r2SCAN run on Hf2ZrN4 (Cmcm, #63) finished: volume = 12.0 Å³ per atom
PET-OMATPES, in a cluster expansion on structures that the potential relaxed and DFT didn't run on Mn2PdRhTe2 (P-4m2, #115), pair: Pd Rh finished: share of antisites at 1000 K by a learned potential's cluster expansion = 50 %, ordering energy by a learned potential's cluster expansion = 0.0 meV per atom
r2SCAN run on Sr2ZrTi(BO3)4 (P-1, #2) finished: energy above competing phases = 11 meV/atom
r2SCAN run on lithium metavanadate (P21/c, #14) finished: static permittivity = 10.1 [measured: LiVO3 (C2/c): static permittivity = 20 (single crystal, along c)]
r2SCAN run on KUS3 (Cmcm, #63) finished: net moment = 0.00 μB per atom
phonons alone in r2SCAN, at 300 K run on Fe5Co5Al6Si4 (I-4, #82), spin-orbit: if heavy finished: phonon-limited resistivity at 300 K = 2.48 μΩ cm, mean free path of electrons at 300 K in r2SCAN, with any correction for spin-orbit coupling = 118.7 nm
PBEsol run on Zn3BeB6O13 (R3m, #160) finished: volume = 8.6 Å³ per atom
r2SCAN run on KNa2Pb3Mg3In3Se12 (I222) finished: density = 5.67 g/cm³, energy above competing phases = 93 meV/atom, cohesive energy = 3.22 eV/atom
HSE06, on the structure from r2SCAN run on GdAuTi2O6 (Pmc21, #26) finished: electronic permittivity in HSE06 = 5.83
PBEsol run on Re2OsC (P-6m2) finished: net moment = 0.00 μB per atom
r2SCAN run on DyCuZnAl2 (I4mm, #107) finished: phonon-limited resistivity at 300 K along the best direction in r2SCAN = 9.42 μΩ cm, ratio of the highest to the lowest resistivity by direction in r2SCAN = 1.27, phonon-limited resistivity at 77 K by Ziman's formula in r2SCAN = 1.65 μΩ cm, rise of the phonon-limited resistivity with temperature at 300 K in r2SCAN = 0.365 % per K, Drude lifetime of the electrons at 300 K in r2SCAN = 13.9 fs, plasma energy in r2SCAN = 5.89 eV
r2SCAN+rVV10 run on SrCuScTe3 (Cmcm, #63) finished: energy of formation = -1.31 eV per atom
r2SCAN+rVV10 run on TlTmS2 (R-3m, #166), (0001) surface plane finished: surface energy = 0.33 J/m²
r2SCAN run on Ti2CN (I41/amd, #141) finished: density = 5.16 g/cm³, energy above competing phases = -7 meV/atom, cohesive energy = 6.95 eV/atom, states at Fermi level = 0.31 per eV per atom
r2SCAN with the gap of HSE06, with independent particles run on Tl2Ti2O7 (Pnma, #62) finished: film's extinction coefficient k at 248 nm = 1.60, film's refractive index n at 248 nm = 2.79
r2SCAN+rVV10 run on CsSnH3 (R3m), (11-20) surface finished: surface energy = 0.11 J/m²